Calculated properties

1. Ag3PbP7 [P21/m]: DFT-r2SCAN (remark: doubtful) electron effective mass 0.57 m_e